Calculated properties

Calculations on tetragonal SrMnPbBi intermetallic (I4/mmm, tetragonal) with MACE-MPA-0 (machine-learned potential) (remark: not the ground state) yield a second-order elastic constant C$_{44}$ of 15.26 GPa.